{"compound": "rhombohedral Zn2SbNi3O8", "space_group": "No. 166", "system": "gallium incorporated on the zinc sublattice, site fraction 1/4", "method": "DFT-r2SCAN", "remark": "not the ground state", "substitution energy E_sub [eV]": -1.1}
{"compound": "tetragonal SrCa2Zn3", "space_group": "No. 123", "method": "r2SCAN+rVV10", "electronic density of states near the Fermi level (within about 0.2 eV) [states/eV per atom]": 0.676}
{"compound": "L21 ScCu2Ga", "method": "DFT-HSE06", "electronic density of states near the Fermi level (within about 0.4 eV) [states/eV per atom]": 0.257}
{"compound": "Ba3CaNi", "space_group": "R-3m", "system": "Co substituting for Ni, 1 in 7", "method": "HISS", "electronic density of states near the Fermi level (within about 0.4 eV) [states/eV per atom]": 0.687}
{"compound": "quadruple perovskite YFe4Cu3O12", "space_group": "Im-3", "system": "neutral Cu vacancy, 40-atom cell", "method": "DFT-r2SCAN", "remark": "doubtful", "electronic density of states near the Fermi level (within about 0.4 eV) [states/eV per atom]": 0.225, "near-EF spin polarization [%]": 15.35, "total magnetic moment per cell [Bohr magnetons]": 26.7, "maximum local spin moment [Bohr magnetons]": 3.226}
{"compound": "monoclinic TiMoReS6", "space_group": "No. 8", "system": "2D sheet, 2L", "method": "r2SCAN+rVV10", "WF [eV]": 5.6}
{"compound": "Sr2Ca2Zn3", "space_group": "R-3m", "system": "(0001) surface, 8.8 Å film", "method": "optPBE-vdW", "WF [eV]": 2.6}
{"compound": "tetragonal Sc5Co4Cu", "space_group": "No. 123", "method": "DFT-PBEsol", "formation energy [eV/atom]": -0.3}
{"compound": "trigonal Fe2Ga2S5", "space_group": "No. 164", "system": "2D sheet, 1-layer", "method": "DFT-HSE06", "remark": "not the ground state", "maximum local spin moment [Bohr magnetons]": 3.626}
{"compound": "triclinic CsGeTaS5 (100) surface", "space_group": "No. 2", "system": "13.2-Å-thick slab", "method": "DFT-HSE06", "E_vac − E_CBM [eV]": 3.6}
{"compound": "monoclinic Ba2HgAsSb (100) surface", "space_group": "No. 11", "system": "15.3-Å-thick slab", "method": "DFT-HSE06", "calculated energy band gap [eV]": 0.8}
{"compound": "monoclinic BiSb3S2Te4", "space_group": "No. 6", "system": "2D sheet, 1-layer", "method": "DFT (LDA)", "remark": "doubtful", "E_vac − E_CBM [eV]": 4.5}